DFT results

* amorphous form of InGaZnO4, O atom (bonded to 1 In and 2 Ga; 2.83 Å from the defect) at an O vacancy (charge 0; the missing O was bonded to 3 In and 1 Ga; nearest metals In at 1.5 Å, In at 2.1 Å, Ga at 2.5 Å, In at 2.8 Å and Ga at 3.5 Å): DFT-r2SCAN (remark: such values missed their lab check; a learned potential made the glass) ¹⁷O quadrupole coupling constant (C_Q) 5.18 MHz, asymmetry parameter of the nuclear quadrupole interaction 0.31
* C2H6 adsorbed on W(110), with half a layer of O in threefold hollows (2×1), coverage 0.88 per nm², intact: r2SCAN+rVV10 sum of the net atomic Bader charges over the adsorbate -0.01 e, adsorbate-induced work function change -0.23 eV
* Si at the coincidence interface of Cu(111) with bcc Ta(110), one solute atom per 0.78 nm², matched at 14:10 surface cells, rotated by 10.2°, Ta strained by 3.1% and -2.7%: RPBE (remark: not checked against measurements; an idealized interface, with no sites tried inside the Ta) solute segregation energy to the lowest-energy site from a substitutional site in bulk Cu (negative if bound) -0.37 eV
* HfO2 in the polar orthorhombic Pca2_1 structure with La replacing 6.25% and Gd replacing 6.25% of the cations, charge-balanced by vacancies on 3.12% of the O sites, zero pressure, one Hf28La2Gd2O62 SQS: DFT-r2SCAN (remark: not checked against measurements) Hill-averaged bulk modulus 209 GPa, shear modulus (Voigt–Reuss–Hill average) 89 GPa
* AlMe2(OiPr) adsorbed on bare Ni(111), coverage 1.20 per nm², intact: r2SCAN+rVV10 (remark: at best metastable, as a reacted form is lower in r2SCAN+rVV10) E_def(surface) 0.30 eV, energy cost of distorting the adsorbate from its free geometry to its adsorbed geometry 2.23 eV, interaction term of the adsorption energy, with adsorbate and surface in their deformed geometries -4.33 eV, nonlocal correlation contribution to the adsorption energy (dispersion) -0.74 eV
* (2×4) mixed-dimer phase of the bare InP(001) surface, reaction Al(CH3)3(g) → Al(CH3)2* + CH3* (dissociative adsorption; Al(CH3)2 goes to the P atom and CH3 to the In atom) at the two atoms of one dimer (bare In and bare P), 2.77 nm² surface cell: transition-state theory on RPBE//r2SCAN+rVV10 (remark: r2SCAN+rVV10 missed its lab check on barriers) log10(rate/s⁻¹) per free site from the gas at 1 Torr, 700 °C 1.8
* second transition state in the aqueous oxidation of the Si-Si bond of Si(OH)3-SiH3 (a cluster model of silicon) by HO2⁻, no further explicit waters, etchant at 1 mol/L, multistep oxidation; at this point: Si-O forms, Si-Si breaks, O-O breaks and H transfer: ωB97M-V/SMD//B3LYP-D4 WBI(Si–Si_leaving) 0.62, intrinsic atomic orbital partial charge on the central silicon atom 1.64 e, leaving Si atom charge (IAO) 0.26 e
* bare Cu2O(111), ligand transfer O* + NbF5 → O-NbF4* + F*, which hands F to a top Cu atom (originally bonded to 1 O), 1.24 nm² cell: HSE06-D3(BJ)//r2SCAN+rVV10 (remark: not checked against measurements; a ligand has nearly transferred in the adsorbed state; a surface atom is also pulled from its site; an electron probably moves on adsorption; its electronic state is in doubt; other bonds change too; the surface has already gained unpaired spins) adsorption energy of the reactant in the initial state, negative when bound -1.08 eV
* hydroxylated (-111) surface of monoclinic HfO2 with 2.3 terminal and 2.3 bridging OH groups per nm², Cl atom (bonded to Si, and to Hf of the surface; Cl-Si 2.14 Å, Cl-surface Hf 2.99 Å) of intact adsorbed SiCl4, surface concentration Γ = 0.76 nm⁻²: PBEsol ΔSCF on r2SCAN+rVV10 geometries (remark: its lab check passed, but had no case like this; at best metastable, as a reacted form is lower) Cl 2p3/2 XPS peak position on a binding-energy scale zeroed at the adsorbate-free surface's vacuum level and calibrated with one measured line 204.88 eV
* NHCl + H⁺ + 2e⁻ channel in the electron ionization of gas-phase NH2Cl: CCSD(T)//ωB97X-D3(BJ) (remark: not checked against measurements) thermodynamic threshold energy at 0 K 17.48 eV
* Ge(001)-(2×1):H surface, apart from the reacting sites, reaction SiH2* → Si* + H2(g) (elimination from an adsorbed fragment; the group's H leaves with one of its own H atoms) bridging neighbouring atoms of two dimers in one row (Ge and Ge), 2.56 nm² surface cell: rev-vdW-DF2//r2SCAN+rVV10 (remark: not checked against measurements) energy change of reaction, final state = separated products 1.04 eV, pre-desorption reaction energy (to adsorbed products) 1.02 eV, energy of desorption of the gaseous product 0.02 eV
* H/Si(110) surface, H-covered everywhere but the reaction site, reaction SiHCl3(g) → SiHCl2* + Cl* (dissociative adsorption) at two top atoms that surface each other across a trough (bare Si and bare Si), 1.25 nm² surface cell: r2SCAN+rVV10 (remark: this method missed its lab check on barriers) surface reaction barrier from the adsorbed reactant, E_act 0.37 eV, saddle-point energy relative to the separated reactants 0.07 eV, barrier for the reverse reaction 2.25 eV, overall barrier height, largest energy difference between any state and a later, higher one 0.37 eV